First-principles data

NiCl2(10-14) with one added NiCl2 unit, reaction Ni* + 2 Cl* + CO(g) → NiCl2(CO)(g) at the added Ni atom (originally bonded to 4 Cl), 1.44 nm² cell by HSE06-D3(BJ)//r2SCAN+rVV10 (remark: not checked against measurements; another spin state is close in energy) → overall reaction energy per atom removed 0.90 eV